At the LDA level, AlB3P2Bi2 (Cmm2) shows a DOS near E_F (about ±0.2 eV) of 0.297 states/eV per atom. At the PBEsol level, Au2AgSn3In2 (P-4m2) shows a DOS near E_F (about ±0.2 eV) of 0.414 states/eV per atom. According to PBEsol, trigonal silver fulminate (AgNCO) (R-3) (under an applied pressure of 12 GPa) has a frequency of the lowest Γ-point optical mode (negative values denote imaginary frequencies) of -41.00 cm-1, an average ε_∞ of 5.065, an isotropically averaged refractive index n(λ → ∞) of 2.251 and a double refraction (n_e − n_o) of 0.627. At the LDA level, LaZr2NbO8 (I-4) shows a computed energy band gap of 3.5 eV.